Computed values

| Crystal | Space group | System | Method | Remark | Result |
|---|---|---|---|---|---|
| Ni2In3 | P-3m1 | -2.4% uniaxial strain along [0001] | SG4 | doubtful | ΔE vs. the undeformed cell 6.290 meV/atom |
| A15 SnTa3 | - | +1% [111] uniaxial strain | PET-OMat-S (machine-learned potential) | - | ΔE vs. the undeformed cell 0.458 meV/atom; uniaxial stress (+ tensile, − compressive) 0.805 GPa |
| hafnium titanium copper silicide HfTi2Cu4Si4 | No. 44 | (010) plane strained biaxially by +1% | CHGNet 0.3.0 (machine-learned potential) | - | ΔE vs. the undeformed cell 1.330 meV/atom; mean in-plane stress σ_∥ (positive = tensile) 1.490 GPa |
| SnZrSe2S2 | No. 81 | (110) plane strained biaxially by +1.6% | vdW-DF-C09 | - | ΔE vs. the undeformed cell 1.921 meV/atom; mean in-plane stress σ_∥ (positive = tensile) 0.709 GPa |
| La2PdPtGe2N2 | P-4m2 | +1.6% uniaxial strain along [110], other dimensions held | PET-OMat-S (machine-learned potential) | - | ΔE vs. the undeformed cell 2.223 meV/atom; uniaxial stress (+ tensile, − compressive) 2.346 GPa |
| zirconium platinum selenide ZrPt2Se6 | No. 12 | (001) plane strained biaxially by +2.4% | PET-MAD-S 1.6+D3(BJ) (machine-learned potential) | - | ΔE vs. the undeformed cell 5.616 meV/atom; mean in-plane stress σ_∥ (positive = tensile) 1.622 GPa |
| Na2HgSnS2Te2 | Fmm2 | +1.5% uniaxial strain along [001], other dimensions held | r²SCAN | - | ΔE vs. the undeformed cell 0.810 meV/atom; uniaxial stress (+ tensile, − compressive) 0.552 GPa |
| Co-Cu-Al compound Co2Cu5Al | No. 166 | +0.75% [0001] uniaxial strain | MACE-MPA-0 (machine-learned potential) | - | ΔE vs. the undeformed cell 0.428 meV/atom; uniaxial stress (+ tensile, − compressive) 1.506 GPa |
| V2NbTaPbO11 | No. 160 | (0001) plane strained biaxially by -1% | PBEsol | - | ΔE vs. the undeformed cell 2.033 meV/atom; mean in-plane stress σ_∥ (positive = tensile) -1.948 GPa |
| Y2C3N6 | No. 12 | +2% [010] uniaxial strain | PBEsol | - | ΔE vs. the undeformed cell 1.491 meV/atom; uniaxial stress (+ tensile, − compressive) 2.046 GPa |
| barium strontium titanium oxide Ba5SrTi4O14 | No. 38 | -0.5% [001] uniaxial strain | PBEsol | - | ΔE vs. the undeformed cell 0.222 meV/atom; uniaxial stress (+ tensile, − compressive) -0.886 GPa |
| ordered Hg0.4Cd0.6Te | No. 160 | (11-20) in-plane biaxial strain of +2%, no out-of-plane cell relaxation | PBEsol | - | ΔE vs. the undeformed cell 7.203 meV/atom; mean in-plane stress σ_∥ (positive = tensile) 1.721 GPa |